Calculated properties

CsRbAg2Br4 [P4/mmm] by r2SCAN+rVV10 shifted to the HSE06 gap => refractive index at long wavelengths 1.89, electronic permittivity 3.58, refractive index at 589 nm 1.97, birefringence at long wavelengths 0.149, birefringence at 589 nm 0.185, onset of direct absorption at 1 per μm 3.27 eV
CsNaVCl6 [C2, no. 5] by r2SCAN+U+rVV10 shifted to the HSE06 gap => refractive index at long wavelengths 1.75, electronic permittivity 3.05, refractive index at 589 nm 1.83, birefringence at long wavelengths 0.034, birefringence at 589 nm 0.060, onset of direct absorption at 1 per μm 2.58 eV
BaV10O15 [Cmce, no. 64] by r2SCAN+U shifted to the HSE06 gap => refractive index at long wavelengths 2.53, electronic permittivity 6.38, refractive index at 589 nm 3.19, birefringence at long wavelengths 0.281, birefringence at 589 nm 0.753, onset of direct absorption at 1 per μm 1.87 eV
CaGdO(BO3) [Pnma, no. 62] by r2SCAN shifted to the HSE06 gap => refractive index at long wavelengths 1.77, electronic permittivity 3.13, refractive index at 589 nm 1.79, birefringence at long wavelengths 0.026, birefringence at 589 nm 0.027, Abbe number 54
Cu2C3N3H5I2 [P-1, no. 2] by r2SCAN+rVV10 shifted to the HSE06 gap => refractive index at long wavelengths 1.95, electronic permittivity 3.81, refractive index at 589 nm 2.02, birefringence at long wavelengths 0.110, birefringence at 589 nm 0.115, Abbe number 18
Rb2Pt3US6 [Fmmm, no. 69] by r2SCAN shifted to the HSE06 gap => refractive index at long wavelengths 2.42, electronic permittivity 5.85, refractive index at 589 nm 2.63, birefringence at long wavelengths 0.244, birefringence at 589 nm 0.422, onset of direct absorption at 1 per μm 2.20 eV
Ba2Mn2Bi2O [P63/mmc, no. 194] by r2SCAN+rVV10 shifted to the HSE06 gap => refractive index at long wavelengths 3.20, electronic permittivity 10.2, refractive index at 589 nm 4.10, birefringence at long wavelengths 0.435, birefringence at 589 nm 1.382, onset of direct absorption at 1 per μm 1.53 eV
Cs2InV2F7 [I4/mmm, no. 139] by r2SCAN+U shifted to the HSE06 gap => refractive index at long wavelengths 1.69, electronic permittivity 2.86, refractive index at 589 nm 1.72, birefringence at long wavelengths 0.006, birefringence at 589 nm 0.010, Abbe number 28
La5Ge3N9 [Aea2, no. 41] by r2SCAN shifted to the HSE06 gap => refractive index at long wavelengths 2.53, electronic permittivity 6.39, refractive index at 589 nm 2.65, birefringence at long wavelengths 0.075, birefringence at 589 nm 0.092, Abbe number 16
ScUCl6 [C2/m] by r2SCAN+rVV10 shifted to the HSE06 gap => refractive index at long wavelengths 1.93, electronic permittivity 3.71, refractive index at 589 nm 2.48, birefringence at long wavelengths 0.184, birefringence at 589 nm 0.870, onset of direct absorption at 1 per μm 2.00 eV
Tl3Pm2YSe6 [C2/m] by r2SCAN+rVV10 shifted to the HSE06 gap => refractive index at long wavelengths 2.73, electronic permittivity 7.46, refractive index at 589 nm 3.00, birefringence at long wavelengths 0.066, birefringence at 589 nm 0.086, onset of direct absorption at 1 per μm 2.72 eV
MnInSnCl5 [C2/c] by r2SCAN+U+rVV10 shifted to the HSE06 gap => refractive index at long wavelengths 1.97, electronic permittivity 3.88, refractive index at 589 nm 2.05, birefringence at long wavelengths 0.048, birefringence at 589 nm 0.052, Abbe number 17
InAlVCl6 [P-31c, no. 163] by r2SCAN+U+rVV10 shifted to the HSE06 gap => refractive index at long wavelengths 1.85, electronic permittivity 3.42, refractive index at 589 nm 1.90, birefringence at long wavelengths 0.017, birefringence at 589 nm 0.018, Abbe number 25
PtTiF6 [C2/m] by r2SCAN+rVV10 shifted to the HSE06 gap => refractive index at long wavelengths 1.80, electronic permittivity 3.23, refractive index at 589 nm 1.86, birefringence at long wavelengths 0.147, birefringence at 589 nm 0.163, Abbe number 16
Tl2PbPaBr8 [P2/m] by r2SCAN+rVV10 shifted to the HSE06 gap => refractive index at long wavelengths 1.90, electronic permittivity 3.59, refractive index at 589 nm 1.94, birefringence at long wavelengths 0.143, birefringence at 589 nm 0.162, Abbe number 28
LaZnSbO [P4/nmm, no. 129] by r2SCAN shifted to the HSE06 gap => refractive index at long wavelengths 3.19, electronic permittivity 10.2, refractive index at 589 nm 3.83, birefringence at long wavelengths 0.163, birefringence at 589 nm 0.474, onset of direct absorption at 1 per μm 2.04 eV
Nd(HSeO3)(SeO3)·2H2O [P212121, no. 19] by r2SCAN+rVV10 shifted to the HSE06 gap => refractive index at long wavelengths 1.72, electronic permittivity 2.97, refractive index at 589 nm 1.75, birefringence at long wavelengths 0.039, birefringence at 589 nm 0.042, Abbe number 45
MnTi2NbO8 [Cmmm, no. 65] by r2SCAN+U shifted to the HSE06 gap => refractive index at long wavelengths 2.36, electronic permittivity 5.58, refractive index at 589 nm 2.47, birefringence at long wavelengths 0.248, birefringence at 589 nm 0.281, Abbe number 16
MgV5O12 [P1] by r2SCAN+U shifted to the HSE06 gap => refractive index at long wavelengths 2.26, electronic permittivity 5.11, refractive index at 589 nm 2.48, birefringence at long wavelengths 0.156, birefringence at 589 nm 0.405, onset of direct absorption at 1 per μm 1.77 eV
Rb2ScPu3O12 [C2, no. 5] by r2SCAN shifted to the HSE06 gap => refractive index at long wavelengths 2.15, electronic permittivity 4.62, refractive index at 589 nm 2.39, birefringence at long wavelengths 0.185, birefringence at 589 nm 0.482, onset of direct absorption at 1 per μm 2.38 eV
SrSiF [R-3m, no. 166] by r2SCAN shifted to the HSE06 gap => refractive index at long wavelengths 2.83, electronic permittivity 8.03, refractive index at 589 nm 3.40, birefringence at long wavelengths 0.375, birefringence at 589 nm 0.309, onset of direct absorption at 1 per μm 1.76 eV
LuBi2O4Cl [P4/mmm, no. 123] by r2SCAN shifted to the HSE06 gap => refractive index at long wavelengths 2.23, electronic permittivity 4.95, refractive index at 589 nm 2.31, birefringence at long wavelengths 0.069, birefringence at 589 nm 0.060, onset of direct absorption at 1 per μm 2.93 eV
La3Sc5O12 [Ia-3d, no. 230] by r2SCAN shifted to the HSE06 gap => refractive index at long wavelengths 1.96, electronic permittivity 3.85, refractive index at 589 nm 2.00, Abbe number 40, onset of direct absorption at 1 per μm 6.08 eV, calculated onset above band gap 0.87 eV
Na4Dy3TmSe8 [R-3m] by r2SCAN+rVV10 shifted to the HSE06 gap => refractive index at long wavelengths 2.37, electronic permittivity 5.62, refractive index at 589 nm 2.53, birefringence at long wavelengths 0.133, birefringence at 589 nm 0.181, onset of direct absorption at 1 per μm 3.58 eV